With DFT (r2SCAN), we obtain for Li3N (P6/mmm) a formation enthalpy of -0.4 eV/atom. In the lab, Li3N (P6/mmm) shows a formation enthalpy of -164.6 kJ/mol (298 K). With DFT (r2SCAN), we obtain for Mn2Ti3N5 (P4/mmm, tetragonal) a volume of 9 Å³/atom. Calculations on TiSnSi (P4/nmm) with DFT (r2SCAN) yield a volume of 18 Å³/atom. Calculations on AlO(NO3) (F-43m, cubic) with hybrid DFT (HSE06) yield a computed VBM–CBM gap of 2.5 eV. With DFT (r2SCAN), we obtain for the (116) surface of Zr3Co2Pd2Sn3 (I-4m2, tetragonal) a vacuum work function of 4.1 eV. Calculations on Mg2Zn2SiN4 (Pbca, orthorhombic) (ISPIN = 1) with DFT (r2SCAN) yield a mass density of 4.13 g/cm³ and a cohesive energy Ec of 4.11 eV/atom. With DFT (r2SCAN), we obtain for LiSm2YTe5 (Cmc2_1, orthorhombic) a volume of 32 Å³/atom. Calculations on IrTeF7 (Cmmm, orthorhombic) with r2SCAN+rVV10 yield a computed VBM–CBM gap of 0.4 eV. Calculations on the (01-12) surface of MgTi4Mn2 (R-3m, rhombohedral) with DFT (r2SCAN) yield a surface energy of 1.9 J m⁻². Calculations on W3In (P4/nmm, tetragonal) with DFT (r2SCAN) yield a net magnetization of 0.0 μ_B/atom. Calculations on NbFeBe4 (F-43m, cubic) with DFT (r2SCAN) yield a mass density of 5.15 g/cm³, a formation energy with respect to competing phases of 71 meV atom⁻¹, a cohesive energy Ec of 4.55 eV/atom and an electronic density of states at the Fermi level N(EF) of 0.66 per eV per atom. With DFT (r2SCAN), we obtain for In2MoO3 (P-1) a computed VBM–CBM gap of 0.0 eV.